Computed values

crystal & symmetry & theory & volume [Å³ per atom] \\
\hline
orthorhombic SnGeSe$_4$ & Cmmm, #65 & MACE-MPA-0 (machine-learned potential) & 26.3 \\